Computed values

Calculations on the cesium potassium magnesium iodide Cs<sub>3</sub>KMg<sub>2</sub>I<sub>8</sub> (P-3m1) with r²SCAN+rVV10 yield a theoretical minimum direct band gap of 4.28 eV and a theoretical band gap in the presence of spin-orbit coupling of 3.97 eV.

With HSE06, we obtain for Ag2 O4 Te1 (Fddd) a theoretical minimum direct band gap of 1.12 eV, a theoretical band gap in the presence of spin-orbit coupling of 1.07 eV and a theoretical smallest direct gap including spin–orbit coupling (SOC) of 1.10 eV.

Calculations on Ac(OH)2Br (P21/m) with HSE06 yield a theoretical minimum direct band gap of 5.77 eV, a theoretical band gap in the presence of spin-orbit coupling of 5.58 eV and a theoretical smallest direct gap including spin–orbit coupling (SOC) of 5.58 eV.

With r²SCAN+rVV10, we obtain for C<sub>14</sub>H<sub>13</sub>Cl<sub>2</sub>NO<sub>4</sub> (P-1) a theoretical minimum direct band gap of 4.32 eV.

With r2SCAN, we obtain for the platinum rhodium tin oxide PtRhSnO<sub>6</sub> (P4<sub>2</sub>nm) a theoretical minimum direct band gap of 0.34 eV and a theoretical band gap in the presence of spin-orbit coupling of 0.23 eV.

Calculations on Br5 Cs2 F1 Sn1 (I4mm) with HSE06 yield a theoretical minimum direct band gap of 2.82 eV, a theoretical band gap in the presence of spin-orbit coupling of 2.75 eV and a theoretical smallest direct gap including spin–orbit coupling (SOC) of 2.75 eV.

With HSE06, we obtain for La4CrOSe6 (Pmn21) a theoretical minimum direct band gap of 1.78 eV.

With HSE06, we obtain for CmIO<sub>5</sub> (C2/c) a theoretical minimum direct band gap of 2.92 eV and a theoretical band gap in the presence of spin-orbit coupling of 2.34 eV.

Calculations on C3 K1 N5 O4 (P2<sub>1</sub>/c) with HSE06 yield a theoretical minimum direct band gap of 2.60 eV and a theoretical band gap in the presence of spin-orbit coupling of 2.53 eV.

With HSE06, we obtain for CeSe2I2 (C2/m) a theoretical minimum direct band gap of 1.55 eV, a theoretical band gap in the presence of spin-orbit coupling of 1.39 eV and a theoretical smallest direct gap including spin–orbit coupling (SOC) of 1.42 eV.

With HSE06, we obtain for Br1 Fr2 H1 (R-3m) a theoretical minimum direct band gap of 3.87 eV, a theoretical band gap in the presence of spin-orbit coupling of 3.61 eV and a theoretical smallest direct gap including spin–orbit coupling (SOC) of 3.83 eV.

Calculations on C<sub>12</sub>H<sub>26</sub>Br<sub>2</sub>CaN<sub>6</sub>O<sub>8</sub> (P-1) with HSE06 yield a theoretical minimum direct band gap of 5.65 eV and a theoretical band gap in the presence of spin-orbit coupling of 5.53 eV.